DFT results

Compound, Symmetry, Theory, Result
CaC2O2N2, #161, r²SCAN+rVV10, volume per atom 11 Å³ per atom
YB4, #127, r2SCAN meta-GGA, "300 K resistivity of 8-nm-wide square nanowires from r2SCAN, corrected for spin-orbit interaction where applicable 33.2 μΩ·cm; Drude relaxation time at 300 K (r2SCAN, with any spin-orbit correction) 24.0 fs; ρ_ph(77 K) from Ziman's formula (r2SCAN, with any SOC correction) 1.56 μΩ·cm; r2SCAN plasma energy including any spin-orbit correction 3.36 eV; (1/ρ)(dρ/dT) of the phonon-limited resistivity at 300 K in r2SCAN with any SOC correction 0.482 % per K; resistivity anisotropy ρ_max/ρ_min 1.91"